At the GGA-PBEsol level, BST 50/50 (BaSrTi2O6) in No. 123 (-1% uniaxial strain along [001]) (remark: doubtful) shows a hole effective mass (harmonic mean over directions) of 1.141 mₑ.